Simulation summary

formula & symmetry & case & functional & remark & result & measured \\
\hline
Cr3N & P6322 & -4.5% biaxial strain in the (0001) plane, other dimensions held & DFT-r2SCAN & - & minimum optical phonon frequency ω$_{min}$ at the Γ point (imaginary modes negative) 154.3 cm-1 & - \\
Al6AsPS4 & C2/m & - & DFT-HSE06 & - & density of states within about 0.4 eV of the Fermi energy 0.242 states/eV per atom & - \\
In3AlP2As2 & P3m1 & -1.5% uniaxial strain along [1-100] & GFN1-xTB (tight binding) & - & volume 25.2 A^3/atom & - \\
TaNb$_2$AsSb$_2$ & Imm2 & - & SG4 & - & volume 19.5 A^3/atom & - \\
Sn$_4$Ge$_7$Si & P3m1 & - & DFT (LDA) & - & density of states within about 0.4 eV of the Fermi energy 0.177 states/eV per atom & - \\
CaSc$_3$ & P$\bar{6}$m2 & - & DFT-PBEsol & - & formation energy from the elements 0.12 eV atom⁻¹ & - \\
zircon-type hafnium silicate & - & - & DFT-HSE06 & - & cell parameter a 6.591 Å; c 5.959 Å; ρ$_{calc}$ 6.941 g/cc; ⟨d$_{NN}$⟩ 1.705 Å; minimum first-shell distance around O 1.622 Å; longest O–neighbour distance in the first coordination sphere 1.622 Å & a = 6.572, c = 5.963 Å (hafnon (zircon type), synthetic), density = 7 g/cm³ (tetragonal, 298 K) \\
Sr3Sc2O5Te & P4/mmm & - & DFT-PBEsol & doubtful & m$_h$* (harmonic average over directions) 0.634 m_0 & - \\
Mo$_4$SiCN$_2$ & Pmm2 & - & PBEsol+DMFT & - & maximum long-time d-shell magnetic moment in the paramagnetic phase 0.086 Bohr magnetons; max. instantaneous d moment 1.708 Bohr magnetons; effective mass enhancement 1.103 & - \\
ZrRhAu$_2$ & P4/mmm & - & DFT-PBEsol & without LO-TO splitting & maximum zone-center phonon frequency (no LO-TO splitting) 187 cm-1 & - \\
WMoRu$_2$ & P4/mmm & - & PET-OMat-S (machine-learned potential) & - & modulus of rigidity (Hill average) 112.4 GPa; modulus of elasticity (Hill average) 296.8 GPa; elastic constant C$_{11}$ 463.6 GPa; elastic constant C$_{12}$ 122.5 GPa; elastic constant C$_{13}$ 230.5 GPa; elastic constant C$_{33}$ 379.0 GPa & - \\
Cd$_2$GeSiAs$_4$ & I$\bar{4}$ & - & DFT-r2SCAN & - & electron effective mass m* 0.05 m_0 & - \\
Pd$_6$CuAu$_2$Zn$_3$ & Cmmm & at p = 20 GPa & DFT-PBEsol & - & minimum optical phonon frequency ω$_{min}$ at the Γ point (imaginary modes negative) 92.94 cm-1 & - \\
Ba$_2$PbV$_6$O$_{18}$ & C222 & - & DFT-HSE06 & - & average distance from Pb to its 8 nearest neighbors 2.715 Å & - \\
Zr$_2$CSb & R$\bar{3}$m & - & DFT-PBEsol & - & room-temperature resistivity 31.0 micro-ohm cm & - \\
W2IrNi & P4/mmm & - & MS-PBEl & - & formation energy from the elements -0.07 eV atom⁻¹ & - \\
gallium vanadate (GaVO$_4$) & P2/c & - & OFR2 & - & volume 9.6 A^3/atom & - \\
Ge$_3$Bi$_2$Se$_2$Te$_4$ & R3m & - & r²SCAN+rVV10 & - & minimum optical phonon frequency ω$_{min}$ at the Γ point (imaginary modes negative) 26.97 cm-1 & - \\
CuAgIn$_2$S$_4$ & I$\bar{4}$ & - & PET-OMat-S (machine-learned potential) & without LO-TO splitting & maximum zone-center phonon frequency (no LO-TO splitting) 300 cm-1 & - \\
Sn$_2$GeSi & Pmm2 & -2.25% [010] uniaxial strain, lateral dimensions fixed & BLYP & - & density of states within about 0.2 eV of the Fermi energy 0.102 states/eV per atom; E(ε) − E(0) 3.932 meV/atom; uniaxial stress (tension positive) -1.921 GPa & - \\
LiAgSO$_4$ & I$\bar{4}$ & - & DFT-PBEsol & - & minimum optical phonon frequency ω$_{min}$ at the Γ point (imaginary modes negative) 84.60 cm-1; mean high-frequency relative permittivity 2.682; static refractive index n(0) averaged over directions 1.638; extraordinary minus ordinary refractive index 0.018 & - \\
Zr3CuAu2Ga3Sn3 & P-1 & -1% biaxial strain in the (010) plane & DFT-r2SCAN & - & longest Au–neighbour distance in the first coordination sphere 3.100 Å; ε$_{zz}$ (z normal to the (010) plane) 1.129 % & - \\
MgCdTeS & Cm & - & r²SCAN+D3(BJ) & doubtful: it includes the strain energy of another functional's geometry & energy relative to the composition-weighted average of MgCdS$_2$ and MgCdTe$_2$ in their Cm forms 10.12 meV/atom & - \\
Zn$_3$Se$_2$Te & Imm2 & - & DFT-r2SCAN & - & longest Zn–neighbour distance in the first coordination sphere 2.634 Å & - \\
CdZnSi$_2$As$_4$ & I$\bar{4}$ & (100) plane strained biaxially by +1% & PET-MAD-S 1.6 (machine-learned potential) & without LO-TO splitting & maximum zone-center phonon frequency (no LO-TO splitting) 380 cm-1 & - \\
TiNb$_5$ & Cmmm & at p = 7.5 GPa & DFT-r2SCAN & - & minimum optical phonon frequency ω$_{min}$ at the Γ point (imaginary modes negative) 100.0 cm-1 & - \\
BaSrRu4Ge2AsP & Amm2 & - & PBEsol+DMFT & - & maximum long-time d-shell magnetic moment in the paramagnetic phase 0.065 Bohr magnetons; max. instantaneous d moment 1.436 Bohr magnetons; effective mass enhancement 1.114 & - \\
RuNi$_7$ & Fm$\bar{3}$m & - & DFT-r2SCAN & - & magnetization M 0.89 μB per atom & - \\
CoCuAl2 & P4/mmm & - & DFT-r2SCAN & - & density of states within about 0.2 eV of the Fermi energy 0.378 states/eV per atom; mean Fermi speed 5.611 10⁵ m/s; spin polarisation near the Fermi level -37.61 %; maximum atom-resolved spin moment 0.849 Bohr magnetons & - \\
CsAcSe$_2$ & P6$_3$/mmc & - & DFT (LDA) & - & modulus of rigidity (Hill average) 18.06 GPa; modulus of elasticity (Hill average) 46.32 GPa; elastic constant C$_{11}$ 59.75 GPa; elastic constant C$_{12}$ 25.22 GPa; elastic constant C$_{13}$ 23.53 GPa & - \\
Zr$_3$N$_2$ & R$\bar{3}$m & - & DFT-r2SCAN & - & minimum optical phonon frequency ω$_{min}$ at the Γ point (imaginary modes negative) 101.1 cm-1 & - \\
tetragonal TaNi$_3$ & - & (100) plane strained biaxially by +1.2% & DFT-r2SCAN & - & density of states within about 0.2 eV of the Fermi energy 0.368 states/eV per atom; mean Fermi speed 4.485 10⁵ m/s; E(ε) − E(0) 2.991 meV/atom; average in-plane stress (σ$_{xx}$ + σ$_{yy}$)/2 (tensile > 0) 3.223 GPa & - \\